Task: estimate the HSE06 result for near-interface O interstitial in the m-HfO<sub>2</sub>(001)/a-SiO<sub>2</sub> stack (2.2 Å into the monoclinic HfO2 from interface 1, bonded to 2 Hf + 1 O at charge +2, bonded to 2 Hf + 1 Si at charge -2, Fermi level at the VBM of monoclinic HfO2, against O2 molecules) (remark: one site in one model; not converged with the cell's size; its depth differs with its charge; not checked against measurements).
Answer: E<sub>form</sub>(q = +2) -1.62 eV

Q: What does HSE06 give for the Mg-Hf pair (Mg<sub>Al</sub>–Hf<sub>Al</sub>) in wurtzite AlN (P6<sub>3</sub>mc) (charge +1, spin 1/2, about Cs symmetry, nucleus: Al with 4 N at 1.89 to 1.90 Å, 2.85 Å from the atom with the most spin) (remark: the isotropic part lacks core polarization)?
A: The smallest-magnitude principal value of the ²⁷Al hyperfine tensor is 8.76 MHz, the intermediate-magnitude principal value of the ²⁷Al hyperfine tensor is 8.76 MHz and the principal ²⁷Al hyperfine coupling of largest magnitude is 10.1 MHz.

Task: estimate the optB88-vdW//rev-vdW-DF2 result for the bond-breaking step CH<sub>2</sub>C(C)CH* → CH<sub>2</sub>CC* + CH* on η2-CuAl(001) (b < c < a) terminated in Al/Cu (remark: the same calculation in rev-vdW-DF2 missed its lab check).
Answer: E<sub>TS</sub> − E<sub>IS</sub>, with the adsorbed reactant as initial state 1.44 eV

Q: What does HSE06 give for Hf substituting for In near the a-HfO<sub>2</sub>/a-In<sub>2</sub>O<sub>3</sub> interface (1.2 Å deep in the a-In<sub>2</sub>O<sub>3</sub> layer measured from interface 1, bonded to 5 O) (remark: one site in one model; shallow levels aren't counted)?
A: The stable charge q between the valence and conduction band edges of a-In<sub>2</sub>O<sub>3</sub> is 1 e.

Task: estimate the r²SCAN+rVV10 result for the reaction SiH(NMe2)3 → SiH(NMe2)2* + NMe2* (dissociative adsorption) on bare Si(100), with buckled dimers (p(2×2)) (1.18 nm² cell) (remark: this method missed its lab check on barriers).
Answer: activation energy from the adsorbed state 0.57 eV and TS energy relative to isolated reactants -1.61 eV

Task: estimate the r²SCAN+rVV10 result for initially bare rutile SnO2(110), after adsorbing 2.3 HBr per nm² (1.29 nm² cell) (remark: sensitive to the slab's thickness).
Answer: change in vacuum level on surface modification, aligned to the potential in the slab interior -0.09 eV

Q: What does rev-vdW-DF2 give for the band of the Hf-O stretch of O bonded to two Ga and Hf (mixed with the Ga-O stretch of O bonded to two Ga and Hf; skeletal bend at Ga bonded to five O; one mode per cell) at the reacting site after the step HfCl4 → HfCl3* + Cl* on bare β-Ga2O3(010) (1.4 nm² cell) (remark: such values missed their lab check in r2SCAN+rVV10; other bonds also changed, which the equation doesn't show; the product may have lower forms)?
A: The band position (harmonic approximation) is 635 cm⁻¹.

Task: estimate the LAK on r²SCAN geometries result for an O atom (bonded to 1 In and 2 Zn; 3.64 Å from the defect) at an O vacancy with one H 3.6 Å away (charge -1; as H on metal; the missing O was bonded to 2 In and 2 Zn; the metals nearest to the vacant site are In at 1.8 Å, In at 2.1 Å, Zn at 2.3 Å, Zn at 2.4 Å and In at 3.5 Å) in amorphous oxide with a metal composition of In:Ga:Zn = 1:1:4 (remark: such values missed their lab check; a learned potential made the glass; it may ionize in a larger cell; metals trap two of the electrons, and in HSE06 such forms are almost never as stable as charge +1).
Answer: ¹⁷O NMR quadrupolar coupling parameter C_Q 4.04 MHz

Q: What does HSE06 give for the Ti-Ba pair (Ti<sub>Hf</sub>–Ba<sub>Hf</sub>) in monoclinic HfO<sub>2</sub> (defect charge -1, electron spin 1/2, point symmetry ~C1) (remark: this charge is never the stable one)?
A: The net spin magnetization summed over all Ba sites is 0.01 electrons, the net spin magnetization summed over all Hf sites is -0.02 electrons, the net spin magnetization summed over all O sites is 1.02 electrons and the net spin magnetization summed over all Ti sites is -0.01 electrons.

Q: What does PBEsol on r²SCAN geometries give for Bi migration by the vacancy mechanism in RuAl (Pm-3m) (on Al's site, paired with a vacancy of Al) (remark: the same calculation in r2SCAN missed its lab check; a structure wasn't relaxed in its final electronic state; an upper bound; the vacancy wasn't relaxed in its final electronic state)?
A: The activation energy for diffusion with a frozen-in vacancy concentration is 2.89 eV.

Task: estimate the CCSD(T)//ωB97X-D3(BJ) result for the ligand redistribution SnCl<sub>2</sub>(g) + BBr<sub>3</sub>(g) → SnBrCl(g) + BBr<sub>2</sub>Cl(g) (remark: not checked against measurements; its basis overbinds saddles with such heavy atoms, so the barrier is probably too low).
Answer: 298 K enthalpy of the transition structure for elementary step 1 of 2 on the singlet PES relative to infinitely separated reactants -15.5 kJ/mol

Q: What does r²SCAN ΔSCF on r²SCAN+rVV10 geometries give for a Cl atom (in CH3AlCl; bonded to Al) of reacted AlMe2Cl (split into CH3AlCl (on O) and C2H6 (with CH3 from the slab, with no bond to the surface)) on (101) face of alpha-cristobalite (SiO<sub>2</sub>) bearing 4.9 OCH<sub>3</sub> groups per square nanometer (adsorption density 0.61 nm⁻²) (remark: not checked against measurements; other products may be lower)?
A: The Cl 2p3/2 core-electron binding-energy shift relative to molecular dimethylaluminium chloride in the gas phase, Cl bound to Al is -2.04 eV, the initial-state part of the Cl 2p3/2 shift (relative to Cl bonded to Al in gaseous AlMe2Cl) is -1.25 eV and the final-state (screening) part of the Cl 2p3/2 shift (relative to Cl bonded to Al in gaseous AlMe2Cl) is -0.79 eV.